Compound; Symmetry; System; Method; Share of the lattice thermal conductivity that is tunnelling between modes at 300 K by the Boltzmann equation in a learned potential [%]; Share of the heat-carrying phonons' scattering that is by four-phonon collisions at 300 K by the Boltzmann equation in a learned potential [%]; Free path beyond which half of the heat is carried at 300 K by the Boltzmann equation in a learned potential [nm]; Lattice thermal conductivity along a at 300 K by the Boltzmann equation in a learned potential [W/(m K)]; Lattice thermal conductivity along b at 300 K by the Boltzmann equation in a learned potential [W/(m K)]; Lattice thermal conductivity along c at 300 K by the Boltzmann equation in a learned potential [W/(m K)]
AgIn3P2Te2; P-4m2; temperature: 300; Boltzmann equation in PET-MAD, on a structure that the potential relaxed and DFT didn't; 2.97; 23.1; 21.3; 2.81; 2.81; 1.40